Simulation summary

When Y12Ni5Al in Immm is calculated with DFT (r2SCAN), the average QTAIM atomic volume of Y is 21.7 Å3, the average QTAIM atomic volume of Ni is 27.8 Å3 and the average QTAIM atomic volume of Al is 44.1 Å3.
When C17H14O3 in Cmc21 is calculated with r²SCAN+rVV10, the average QTAIM atomic volume of C is 9.4 Å3, the average QTAIM atomic volume of H is 6.2 Å3 and the average QTAIM atomic volume of O is 17.2 Å3.
When PdFeCl5 in C2/c is calculated with r²SCAN+U+rVV10, the average QTAIM atomic volume of Fe is 11.7 Å3, the average QTAIM atomic volume of Pd is 19.2 Å3 and the average QTAIM atomic volume of Cl is 30.2 Å3.
When Rh3Ca3Ge8 in C2/m is calculated with DFT (r2SCAN), the average QTAIM atomic volume of Ca is 13.2 Å3, the average QTAIM atomic volume of Rh is 20.4 Å3 and the average QTAIM atomic volume of Ge is 20.0 Å3.
When ZrGaCuS3 in Cmcm is calculated with DFT (r2SCAN), the average QTAIM atomic volume of Cu is 12.2 Å3, the average QTAIM atomic volume of Ga is 20.6 Å3, the average QTAIM atomic volume of Zr is 12.4 Å3 and the average QTAIM atomic volume of S is 24.7 Å3.
We ran r²SCAN+U on CoPbHBP2O9 in P-1 and found that its average QTAIM atomic volume of Pb is 21.5 Å3, its average QTAIM atomic volume of Co is 9.3 Å3, its average QTAIM atomic volume of H is 3.0 Å3, its average QTAIM atomic volume of B is 1.1 Å3, its average QTAIM atomic volume of P is 2.7 Å3 and its average QTAIM atomic volume of O is 14.4 Å3.
When C6H4KNO3 in P21/c is calculated with r²SCAN+rVV10, the average QTAIM atomic volume of K is 18.6 Å3, the average QTAIM atomic volume of C is 9.9 Å3, the average QTAIM atomic volume of O is 15.0 Å3, the average QTAIM atomic volume of N is 7.2 Å3 and the average QTAIM atomic volume of H is 6.6 Å3.
We ran DFT (r2SCAN) on Ni2CoTe2 in Ibam and found that its average QTAIM atomic volume of Ni is 12.6 Å3, its average QTAIM atomic volume of Co is 11.4 Å3 and its average QTAIM atomic volume of Te is 22.1 Å3.
We ran DFT (r2SCAN) on TiCr2Ag2S6 in P-31m and found that its average QTAIM atomic volume of Ag is 18.2 Å3, its average QTAIM atomic volume of Cr is 9.5 Å3, its average QTAIM atomic volume of Ti is 8.8 Å3 and its average QTAIM atomic volume of S is 23.1 Å3.
We ran r²SCAN+rVV10 on YTl4Cl7 in C2/m and found that its average QTAIM atomic volume of Tl is 31.7 Å3, its average QTAIM atomic volume of Y is 13.6 Å3 and its average QTAIM atomic volume of Cl is 31.8 Å3.
We ran DFT (r2SCAN) on ZnAu3Ag in P-1 and found that its average QTAIM atomic volume of Ag is 15.9 Å3, its average QTAIM atomic volume of Au is 18.9 Å3 and its average QTAIM atomic volume of Zn is 11.0 Å3.
When TlKCs2F6 in Fm-3m is calculated with DFT (r2SCAN), the average QTAIM atomic volume of Cs is 36.5 Å3, the average QTAIM atomic volume of K is 17.8 Å3, the average QTAIM atomic volume of Tl is 14.6 Å3 and the average QTAIM atomic volume of F is 17.0 Å3.
We ran r²SCAN+U on hollandite-type Mn4AgO8 and found that its average QTAIM atomic volume of Ag is 19.4 Å3, its average QTAIM atomic volume of Mn is 6.9 Å3 and its average QTAIM atomic volume of O is 11.4 Å3.
We ran r²SCAN+U on CuSr3Sb2O9 in C2/m and found that its average QTAIM atomic volume of Sr is 16.2 Å3, its average QTAIM atomic volume of Cu is 8.4 Å3, its average QTAIM atomic volume of Sb is 8.6 Å3 and its average QTAIM atomic volume of O is 13.1 Å3.
When Ni6Fe5V in C2/m is calculated with DFT (r2SCAN), the average QTAIM atomic volume of V is 9.5 Å3, the average QTAIM atomic volume of Fe is 10.8 Å3 and the average QTAIM atomic volume of Ni is 11.9 Å3.
We ran DFT (r2SCAN) on PdIr2RuLa6 in R3 and found that its average QTAIM atomic volume of La is 28.0 Å3, its average QTAIM atomic volume of Ru is 31.6 Å3, its average QTAIM atomic volume of Ir is 34.2 Å3 and its average QTAIM atomic volume of Pd is 32.3 Å3.